1. α-cristobalite SiO₂(101) with a single-silanol density of 4.9 nm⁻², band of the bend of CH bonded to two C and Ir (mixed with the Si-O stretch of OH bonded to Si; the 3rd highest in wavenumber of 5 such; one mode per cell) at the reacting site after the step O-H* + Ir(MeCp)(chd) → O-Ir(chd)* + MeCpH (chd = 1,3-cyclohexadiene), 1.6 nm² cell: PBEsol (remark: not checked against measurements; the product may have lower forms) infrared intensity (per cell, field normal to the surface) 120 km/mol
2. bare beta-Si₃N₄ (0001), band of the rock of CH3 bonded to N (mixed with the N-C stretch of CH2 bonded to C and N; N-C stretch of CH3 bonded to N; the 2nd highest in wavenumber of 3 such; 6 modes per cell) at the reacting site after the step Hf(NEtMe)4 → Hf(NEtMe)3* + NEtMe*, 1.5 nm² cell: rev-vdW-DF2 (remark: not checked against measurements; the product may have lower forms) infrared intensity (per cell, field normal to the surface) 4.6 km/mol